{"compound": "AlF₃", "space_group": "R3̄m", "method": "WC", "elastic stiffness coefficient c44 [GPa]": 115.3, "polycrystalline Poisson's ratio ν (Hill average)": 0.234, "polycrystalline longitudinal sound velocity [km/s]": 8.951, "transverse sound velocity v_t of the polycrystalline aggregate [km/s]": 5.278, "Debye characteristic temperature from elastic data [K]": 762.5}
{"compound": "Pd₂MoTiSi₄", "space_group": "P4/mmm", "system": "gold-for-palladium substitution (Au_{Pd}) (next to 2 Pd, 8 Si and 4 Ti), on 1 of 8 sublattice sites", "method": "DFT-PBE", "electronic DOS in a window of about ±0.4 eV centered on the Fermi energy [states/eV per atom]": 0.479}
{"compound": "B3 ZnO", "system": "(110) facet, 6.4 Å slab", "method": "rigid-ion Morse (force field)", "specific surface energy [J/m^2]": 1.29}
{"compound": "YInN2", "space_group": "R-3m", "system": "(11-20) surface, 3.4 Å film", "method": "DFT-PBE", "nearest-neighbor distance averaged over all atoms [angstrom]": 2.150, "distance between the top and bottom atomic planes of the slab [angstrom]": 1.595, "minimum interatomic distance [angstrom]": 2.138}
{"compound": "CdGeO3", "space_group": "R-3c", "system": "(11-20) surface, 10.6 Å film", "method": "DFT-r2SCAN", "remark": "doubtful: the cells may differ in a second way, such as a distortion that only some of them made, so their differences needn't come from the stated change", "IP [eV]": 6.39}
{"compound": "WMo", "space_group": "Cmmm", "system": "(100) surface, 6.4 Å film", "method": "DFT-PBE", "electronic DOS in a window of about ±0.2 eV centered on the Fermi energy [states/eV per atom]": 1.256}
{"compound": "Zn₂SO", "space_group": "Cm", "method": "DFT-PBEsol", "V/N [Å³/atom]": 15.1}
{"compound": "GaInTe₂", "space_group": "Pm", "method": "DFT-r2SCAN", "electronic DOS in a window of about ±0.4 eV centered on the Fermi energy [states/eV per atom]": 0.393}